Calculations on a silver-on-indium substitution in bixbyite In2O3 (Ia-3) (charge +1, spin 1/2, on the In site with 6 O at a mean 2.18 Å, about Ci symmetry, nucleus: In with 6 O at 2.11 to 2.22 Å, 3.84 Å from the atom with the most spin, mean of 2 alike) with PBEsol on HSE06 geometries (remark: the isotropic part lacks core polarization) yield an isotropic ¹¹⁵In hyperfine coupling a of -5.86 MHz and an axial ¹¹⁵In hyperfine coupling b (A∥ = a + 2b) of 0.75 MHz. Calculations on a technetium-on-gallium substitution in InGaZnO4 (P2/m) (Ga and Zn ordered in rows, charge +1, spin 3/2, about Cs symmetry, nucleus: In with 6 O at 2.15 to 2.32 Å, 3.72 Å from the atom with the most spin) with HSE06 hybrid DFT (remark: the isotropic part lacks core polarization) yield an isotropic ¹¹⁵In hyperfine coupling a of 11.6 MHz and an axial ¹¹⁵In hyperfine coupling b (A∥ = a + 2b) of 1.20 MHz. Calculations on an indium-on-hafnium substitution complexed with a niobium-on-hafnium substitution in monoclinic HfO2 (charge -1, spin 1/2, about C1 symmetry, nucleus: In with 7 O at 2.12 to 2.39 Å, part of the defect, 3.84 Å from the atom with the most spin) with DD-PBE0 on HSE06 geometries (remark: the isotropic part lacks core polarization) yield an isotropic ¹¹⁵In hyperfine coupling a of 94.7 MHz and an axial ¹¹⁵In hyperfine coupling b (A∥ = a + 2b) of 1.89 MHz. With HSE06 hybrid DFT, we obtain for indium on a lattice site in C (Fd-3m) (charge +1, spin 1, about C3v symmetry, nucleus: In with 12 C at 1.88 to 2.59 Å, part of the defect, 1.93 Å from the atom with the most spin) (remark: the isotropic part lacks core polarization) an isotropic ¹¹⁵In hyperfine coupling a of -408 MHz and an axial ¹¹⁵In hyperfine coupling b (A∥ = a + 2b) of -78.9 MHz.